We ran r2SCAN-D4/SMD//B3LYP-D4 on the aqueous cleavage of the Si-Si bond of SiF-Si across the dimer of a nine-atom cage cut from Si(100) and capped with H (a cluster model of silicon) by F⁻ (3 further explicit waters, etchant at 1 mol/L, associative path) (remark: this method missed its lab check) and found that its complexation free energy at 25 °C (reactant complex minus separated reactants) is 31.7 kJ mol⁻¹, its Gibbs energy change from the separated reactants to the first intermediate (adduct) at 25 °C is 17.2 kJ mol⁻¹, its ΔG of the second intermediate vs. separated reactants (bond broken, new group bound to the center, 25 °C) is 30.7 kJ mol⁻¹, its relative Gibbs energy of IM3 at 25 °C (bond broken, new group bound to the center, separated reactants = 0) is 27.8 kJ mol⁻¹, its Gibbs free energy change at 25 °C from the separated reactants to transition state 4 (H-transfer step) is 31.7 kJ mol⁻¹ and its Gibbs free energy of the product complex relative to the separated reactants at 25 °C is -84.3 kJ mol⁻¹. We ran r2SCAN-D4/SMD//B3LYP-D4 on Si–O bond cleavage in Si(OSiH3)3-OSiH3 (a cluster model of SiO2) by H3PO4 in aqueous solution (3 further explicit waters, etchant at 1 mol/L, associative path) (remark: this method missed its lab check) and found that its complexation free energy at 25 °C (reactant complex minus separated reactants) is 29.4 kJ mol⁻¹, its Gibbs energy change from the separated reactants to the first intermediate (adduct) at 25 °C is 63.0 kJ mol⁻¹, its relative Gibbs energy of TS2 (hydrogen transfer, 25 °C, separated reactants as zero) is 70.2 kJ mol⁻¹, its relative Gibbs energy of the adduct INT2 (25 °C, separated reactants as zero) is 73.9 kJ mol⁻¹ and its Gibbs free energy of the product complex relative to the separated reactants at 25 °C is 33.5 kJ mol⁻¹. We ran r2SCAN-D4/SMD//B3LYP-D4 on Ge–Si oxidation by H2O2(aq) in SiGe modeled as the GeH(SiH3)(OH)-SiH3 cluster (3 further explicit waters, etchant at 1 mol/L, multistep oxidation) (remark: this method missed its lab check) and found that its complexation free energy at 25 °C (reactant complex minus separated reactants) is 13.5 kJ mol⁻¹, its G_rel of the 1st TS (Si–O formation with 2-fold H transfer, 25 °C, separated reactants as reference) is 63.6 kJ mol⁻¹, its relative Gibbs free energy of Int1 (bond unbroken, 25 °C, separated reactants = 0) is 57.5 kJ mol⁻¹, its G(TS2) − G(separated reactants) for the Ge–Si bond-breaking step at 25 °C is 69.1 kJ mol⁻¹, its free-energy change at 25 °C from the separated reactants to the second intermediate (in which the bond is broken and the site left vacant) is 50.9 kJ mol⁻¹ and its Gibbs energy of the third transition state relative to the separated reactants (Ge-O forms and O-O breaks, 25 °C) is 61.5 kJ/mol. We ran LC-ωPBE-D3(BJ)/SMD//B3LYP-D4 on Ge–O bond cleavage in GeCl3-OGeH3 (a cluster model of GeO2) by H3PO4 in aqueous solution (3 further explicit waters, etchant at 1 mol/L, associative path) (remark: this method missed its lab check) and found that its complexation free energy at 25 °C (reactant complex minus separated reactants) is 34.4 kJ mol⁻¹, its G_rel of the 1st TS (forming Ge–O bond, 25 °C, zero at separated reactants) is 44.1 kJ mol⁻¹, its Gibbs energy change from the separated reactants to the first intermediate (adduct) at 25 °C is 27.0 kJ mol⁻¹, its Gibbs free energy of TS2 (2 H transfers) relative to the separated reactants at 25 °C is 43.7 kJ mol⁻¹, its relative Gibbs energy of the adduct INT2 (25 °C, separated reactants as zero) is 43.4 kJ mol⁻¹ and its free energy at 25 °C of the third activated complex (cleavage of the Ge-O bond) with the separated reactants taken as zero is 58.9 kJ mol⁻¹. When the aqueous cleavage of the Si-C bond of Si(CH2SiH3)2F-CH2SiH3 (a cluster model of SiC or SiCO) by acid hydrolysis with H3O⁺ (3 further explicit waters, etchant at 1 mol/L, direct path with no adduct) is calculated with LC-ωPBE-D3(BJ)/SMD//B3LYP-D4 (remark: this method missed its lab check; probably too high, as the hydronium must stay beside the bond), the complexation free energy at 25 °C (reactant complex minus separated reactants) is 43.8 kJ mol⁻¹, the Gibbs energy of the first transition state relative to the separated reactants (2 H transfers, 25 °C) is 171.1 kJ/mol, the G(intermediate) − G(separated reactants) with the bond still intact at 25 °C is 164.7 kJ mol⁻¹ and the Gibbs free energy of the product complex relative to the separated reactants at 25 °C is -38.8 kJ mol⁻¹. When Si–Si bond cleavage in the SiGe cluster model SiH(GeH3)(SiH3)-SiH3 by F⁻ in aqueous solution (3 further explicit waters, etchant at 1 mol/L, associative path) is calculated with PBE0-D3(BJ)/SMD//B3LYP-D4 (remark: this method missed its lab check), the complexation free energy at 25 °C (reactant complex minus separated reactants) is 35.9 kJ mol⁻¹, the G_rel of the 1st TS (forming Si–F bond, 25 °C, zero at separated reactants) is 61.4 kJ mol⁻¹, the Gibbs energy change from the separated reactants to the first intermediate (adduct) at 25 °C is 55.0 kJ mol⁻¹, the ΔG of the second intermediate vs. separated reactants (bond broken, new group bound to the center, 25 °C) is 116.0 kJ mol⁻¹, the TS3 free energy relative to the reactants at infinite separation (Si-O bond-forming step with H transfer, T = 25 °C) is 121.4 kJ mol⁻¹ and the Gibbs free energy of the product complex relative to the separated reactants at 25 °C is 5.1 kJ mol⁻¹. We ran PBE0-D3(BJ)/SMD//B3LYP-D4 on the aqueous cleavage of the Si-O bond of Si(OH)F2-OSiH3 (a cluster model of SiO2) by water (helped by NH4⁺) (3 further explicit waters, etchant at 1 mol/L, associative path) (remark: this method missed its lab check) and found that its complexation free energy at 25 °C (reactant complex minus separated reactants) is 13.5 kJ mol⁻¹, its G_rel of the 1st TS (forming Si–O bond, 25 °C, zero at separated reactants) is 41.3 kJ mol⁻¹, its Gibbs energy change from the separated reactants to the first intermediate (adduct) at 25 °C is 28.9 kJ mol⁻¹, its relative Gibbs energy of the adduct INT2 (25 °C, separated reactants as zero) is 34.6 kJ mol⁻¹, its Gibbs free energy of the third intermediate (adduct) relative to the separated reactants at 25 °C is 49.5 kJ mol⁻¹ and its Gibbs free energy of the product complex relative to the separated reactants at 25 °C is 19.0 kJ mol⁻¹. When Si–Ge oxidation by H2O2(aq) in SiGe modeled as the Si(OH)3-GeH3 cluster (3 further explicit waters, etchant at 1 mol/L, multistep oxidation) is calculated with ωB97M-V/SMD//B3LYP-D4 (remark: this method missed its lab check), the complexation free energy at 25 °C (reactant complex minus separated reactants) is 20.5 kJ mol⁻¹, the ΔG of the adduct intermediate with respect to the separate reactants at 25 °C is 74.4 kJ mol⁻¹, the Gibbs energy of the second transition state relative to the separated reactants (Ge-O forms, Si-Ge breaks, O-O breaks and 2 H transfers, 25 °C) is 95.9 kJ/mol and the Gibbs free energy of the product complex relative to the separated reactants at 25 °C is -456.4 kJ mol⁻¹. We ran LC-ωPBE-D3(BJ)/SMD//B3LYP-D4 on the cleavage of the Si–Si bond in the Si cluster model SiH(SiH3)(OH)-SiH3 by aqueous HF2⁻ (3 further explicit waters, etchant at 1 mol/L, associative path) (remark: this method missed its lab check) and found that its complexation free energy at 25 °C (reactant complex minus separated reactants) is 21.9 kJ mol⁻¹, its G_rel of the 1st TS (Si–F formation with 2-fold H transfer, 25 °C, separated reactants as reference) is 61.9 kJ mol⁻¹, its Gibbs energy change from the separated reactants to the first intermediate (adduct) at 25 °C is 38.3 kJ mol⁻¹, its ΔG(TS2, Si–Si cleavage) vs. separated reactants at 25 °C is 81.1 kJ mol⁻¹, its ΔG of the second intermediate vs. separated reactants (bond broken, new group bound to the center, 25 °C) is 79.4 kJ mol⁻¹ and its G(TS3, 2 H transfers) − ΣG(isolated reactants) at 25 °C is 76.9 kJ mol⁻¹. We ran ωB97M-V/SMD//B3LYP-D4 on aqueous-phase Si-N cleavage by HF + AcOH in SiF3-NHSiH3 (SiN cluster model) (3 further explicit waters, etchant at 1 mol/L, its parts already together, associative path) (remark: this method missed its lab check) and found that its complexation free energy at 25 °C (reactant complex minus separated reactants) is 21.5 kJ mol⁻¹, its Gibbs free energy difference ΔG at 25 °C of transition state 1 (Si-F formation accompanied by H transfer) with respect to the sum of the isolated reactants is 30.8 kJ mol⁻¹, its Gibbs energy change from the separated reactants to the first intermediate (adduct) at 25 °C is -2.2 kJ mol⁻¹, its Gibbs free energy of TS2 (2 H transfers) relative to the separated reactants at 25 °C is 8.1 kJ mol⁻¹, its relative Gibbs energy of the adduct INT2 (25 °C, separated reactants as zero) is -24.7 kJ mol⁻¹ and its G(TS3, Si-O forming) − G(separated reactants) at 25 °C is -16.4 kJ mol⁻¹. We ran r2SCAN-D4/SMD//B3LYP-D4 on hydrolytic cleavage of the silicon–carbon bond in Si(OH)3-CH2SiH3 (a molecular model for SiC or SiCO) by liquid water (no further explicit waters, etchant at 1 mol/L, direct path with no adduct) (remark: this method missed its lab check) and found that its complexation free energy at 25 °C (reactant complex minus separated reactants) is 5.4 kJ mol⁻¹, its Gibbs energy of the transition state relative to the separated reactants (Si-O forms, Si-C breaks and H transfer, 25 °C) is 187.2 kJ/mol and its Gibbs free energy of the product complex relative to the separated reactants at 25 °C is -71.4 kJ mol⁻¹. We ran r2SCAN-D4/SMD//B3LYP-D4 on Ge–Si bond oxidation in GeH2(SiH3)-SiH3 (SiGe model cluster) by aqueous ClO⁻ (3 further explicit waters, etchant at 1 mol/L, one-step oxidation) (remark: this method missed its lab check) and found that its complexation free energy at 25 °C (reactant complex minus separated reactants) is 31.3 kJ mol⁻¹, its Gibbs energy of the transition state relative to the separated reactants (Ge-O forms, Si-O forms, Ge-Si breaks and O-Cl breaks, 25 °C) is 29.5 kJ/mol and its Gibbs free energy of the product complex relative to the separated reactants at 25 °C is -363.8 kJ mol⁻¹.